OFR2 predicts that orthorhombic MgLaAgSiGe [C222₁] has an electronic density of states near the Fermi level (within about 0.4 eV) of 0.412 states/eV per atom and a ΔH_mix relative to MgLaAgSi₂ (I4̄m2) and MgLaAgGe₂ (I4̄m2) of 1.345 meV atom⁻¹.
DFT (PBEsol) predicts that tetragonal Mn₃CoSn₈ [P422] (remark: doubtful) has an electronic density of states near the Fermi level (within about 0.4 eV) of 0.690 states/eV per atom, a spin polarization around the Fermi energy of 3.14 %, a Hill shear modulus of 58.25 GPa, a Hill Young's modulus E_H of 144.9 GPa, a C11 of 188.4 GPa and a C12 of 39.12 GPa.
PBEsol+SOC gives tetragonal La₃MnN [P4/mmm] an electronic density of states near the Fermi level (within about 0.4 eV) of 1.067 states/eV per atom, a largest on-site spin moment of 3.222 Bohr magnetons and a highest atom-resolved orbital moment m_L in absolute value of 0.008 Bohr magnetons.
DFT (PBEsol) predicts that orthorhombic Ag₂Pd₂Al₃ [Imm2] has an electronic density of states near the Fermi level (within about 0.4 eV) of 0.313 states/eV per atom and a highest Gamma-point phonon wavenumber of the calculated cell of 315.6 cm-1.
r2SCAN meta-GGA gives monoclinic Ga₆P₃NSb₂ [Cm] an electronic density of states near the Fermi level (within about 0.4 eV) of 0.067 states/eV per atom and a highest Gamma-point phonon wavenumber of the calculated cell of 519.8 cm-1.
AM05 predicts that orthorhombic Sr₄Au₆GaSi [Fmm2] has an electronic density of states near the Fermi level (within about 0.4 eV) of 0.475 states/eV per atom.
r2SCAN meta-GGA predicts that tetragonal Cr₂Pt₄NiPd [I4/mmm] has an electronic density of states near the Fermi level (within about 0.4 eV) of 0.983 states/eV per atom, a spin polarization around the Fermi energy of 28.06 %, a highest Gamma-point phonon wavenumber of the calculated cell of 248.6 cm-1, a largest on-site spin moment of 3.155 Bohr magnetons and a ΔH_mix relative to CrPt₂Ni (P4/mmm) and CrPt₂Pd (P4/mmm) of 9.097 meV atom⁻¹.
r²SCAN+D3(BJ)-ATM gives monoclinic Ca₂Zn₃CdGa₂Al₂ [C2] an electronic density of states near the Fermi level (within about 0.4 eV) of 0.316 states/eV per atom.
optB88-vdW gives monoclinic Nb₁₀CoIr [C2/m] an electronic density of states near the Fermi level (within about 0.4 eV) of 0.927 states/eV per atom.
rev-vdW-DF2 gives monoclinic Ni₂SnPb₇ [C2] an electronic density of states near the Fermi level (within about 0.4 eV) of 0.586 states/eV per atom.
rev-vdW-DF2 gives InTaSe4 [P2/c] (+2% uniaxial strain along [100], other dimensions held) an electronic density of states near the Fermi level (within about 0.4 eV) of 0.228 states/eV per atom.
DFT (PBEsol) predicts that Ti2BC [Amm2] has an electronic density of states near the Fermi level (within about 0.4 eV) of 0.393 states/eV per atom and a highest Gamma-point phonon wavenumber of the calculated cell of 701.4 cm-1.
OFR2 gives AlB2-type WB₂ an electronic density of states near the Fermi level (within about 0.4 eV) of 0.437 states/eV per atom.
DFT-LDA predicts that orthorhombic Ta₂CN [Amm2] has an electronic density of states near the Fermi level (within about 0.4 eV) of 0.344 states/eV per atom.
HSE06 hybrid DFT predicts that Sc3Sb2Te [Immm] has an electronic density of states near the Fermi level (within about 0.4 eV) of 0.342 states/eV per atom.
r2SCAN meta-GGA predicts that monoclinic Cd₃HgSn₄S₄ [Cm] (remark: doubtful: the cells may differ in a second way, such as a distortion that only some of them made, so their differences needn't come from the stated change) has an electronic density of states near the Fermi level (within about 0.4 eV) of 0.196 states/eV per atom.